Simulation summary

Y substituting for Ta in wolframite InTaO4 in P2/c (1 in 4) was studied in DFT-r2SCAN (remark: doubtful: two programs disagree under PBEsol), where its ΔE_sub equals 4.47 eV.

Within DFT-r2SCAN, a Lu_Yb center in Yb4As3 in I-43d, #220 (1 in 16) is found to have a ΔE_sub of -1.01 eV.